According to PET-MAD-S 1.6 (machine-learned potential), Ca3Ga4Si2 in C2/m (-2% uniaxial strain along [100]) has an energy difference ΔE with respect to the unstrained lattice of 2.188 meV atom⁻¹ and a uniaxial stress (tension positive) of -1.649 GPa. At the GGA-PBEsol level, CrFe₅Al₂ in I4/mmm, no. 139 (uniaxial strain ε = +2.4% along [001]) shows an energy difference ΔE with respect to the unstrained lattice of 2.982 meV atom⁻¹ and a uniaxial stress (tension positive) of 3.582 GPa.